Computed values

scheelite LaNbO4
functional: DFT-r2SCAN
E_form: -3.5 eV per atom